First-principles data

[MS2] ordered Mg0.5Zn0.5Se (#39) (remark: doubtful: it includes the strain energy of another functional's geometry): relative energy vs. I-42d ordering = 0.948 meV atom⁻¹
[r2SCAN-L] TiMoAuAl5 (Pmm2): mean density of states in a window of roughly ±0.2 eV centred on E_F = 0.495 states/eV per atom
[MN12-L] YPd2Al3 (#191): computed bandgap = 0.00 eV
[r2SCAN] Ca2Ga2O5 (#46), +2% biaxial strain parallel to (001): strain-induced change in total energy = 8.205 meV atom⁻¹, average of the two in-plane principal stresses (tension taken as positive) = 5.510 GPa